| Compound | Symmetry | Functional | Theoretical band gap [eV] |
|---|---|---|---|
| pyrite FeS2 | Pa-3 | GGA-PBE | 0.41 |